Computed values

(H3O)2(NO2)(NO3)3 (space group P21) was studied in r²SCAN+rVV10, where its magnetic moment equals 0.0 μ_B/atom.

Within r2SCAN meta-GGA, Cu1 Na3 O2 (space group Ibam) is found to have a ΔEf of -1.2 eV atom⁻¹.

Ru1 S1 Sb1 (space group P2_1/c) was studied in r2SCAN meta-GGA, where its electronic contribution to the dielectric constant from r2SCAN equals 18.11.

Within r2SCAN meta-GGA, Ru3 Ta1 (space group Pm-3m) is found to have a mean energy for a set of vacant lattice sites of 2.86 eV.

Ga2 K1 Mo6 N9 (space group P-6) was studied in r2SCAN meta-GGA, where its ΔEf equals -0.4 eV atom⁻¹.

Ag1 Al1 Cd2 S4 (space group P-6m2) was studied in r2SCAN meta-GGA, where its theoretical band gap equals 0.0 eV.

Within r²SCAN+rVV10, Ba7 Bi2 K1 Sb1 Te3 (space group P1) is found to have a mean atomic volume of 41 Å^3/atom.

Within r²SCANh, In16 Mo7 O48 Se1 (space group Cmmm) is found to have a magnetic moment of 0.0 μ_B/atom.

K1 La12 O24 Sn2 V1 (space group R3) was studied in HSE06 hybrid DFT, where its theoretical band gap equals 1.6 eV.

Ti7AlBi2O2 (space group I4/mmm) was studied in r2SCAN meta-GGA, where its magnetic moment equals 0.0 μ_B/atom.

Within HSE06 hybrid DFT, Li2 Mg1 Si1 Te4 (space group I-42m) is found to have a theoretical band gap of 2.3 eV.

Nb6 Si5 (space group Ibam) was studied in r2SCAN meta-GGA, where its rigidity modulus equals 116 GPa and its modulus of elasticity in tension equals 290 GPa.

Within r2SCAN meta-GGA, the (311) surface of sulvanite-type Cu3TaSe4 (remark: may be polar) is found to have a γ_surf of 0.6 J m-2.

GaAl3Sb2As2 (space group P-4m2) was studied in r²SCAN+rVV10, where its B0 equals 66 GPa.

Within the study of a defect (r²SCAN+rVV10, against HSE06's band edges), hydrogen at an interstitial site in Be1 Hg1 Te4 Zn2 (space group I-42m) is found to have a mid-gap defect formation energy in the most favourable chemical-potential limit of 2.04 eV.

Within the study of doping limits (r²SCAN+rVV10, against HSE06's band edges), As2 K2 Pd1 (space group Cmcm) is found to have an n-type Fermi-level limit below EC of -0.33 eV.

Within r2SCAN meta-GGA, Hf3 Mg2 N2 (space group R-3m) is found to have a B0 of 116 GPa.

Ni1 Pt1 V1 (space group Cmcm) was studied in r2SCAN meta-GGA, where its maximum local moment m_max equals 1.00 μB, its Js equals 0.41 T, its unsigned degree of spin polarisation at EF equals 41 % and its ferromagnetic stabilization energy relative to the lowest competing magnetic order equals 11 meV per magnetic atom.

Si2 Tc1 Y1 (space group Cmcm) was studied in r2SCAN meta-GGA, where its mean atomic volume equals 18 Å^3/atom.

Sr3Sc2O5Te (space group P4/mmm) (start: r²SCAN) was studied in G₀W₀@r²SCAN, where its minimum direct G0W0 band gap (r2SCAN starting point) equals 4.31 eV and its energy of the minimum direct gap above Eg in r²SCAN-based G₀W₀ equals 0.20 eV.

Within r²SCAN, against HSE06's band edges, a zinc antisite on the gallium site in Ga2 S5 Zn2 (space group P1) is found to have an acceptor CTL w.r.t. VBM of 0.65 eV and a deepest defect level measured from the nearest band edge of 0.65 eV.

Within r2SCAN meta-GGA, Al1 Cs2 Ge2 Mg1 (space group P-4m2) is found to have a mean atomic volume of 32 Å^3/atom.

The (110) surface of TaNbRe2 (space group Fm-3m) was studied in r2SCAN meta-GGA, where its γ_surf equals 3.3 J m-2.

Within r²SCAN+rVV10, B9 C2 N9 (space group P-6m2) is found to have a mean atomic volume of 9 Å^3/atom.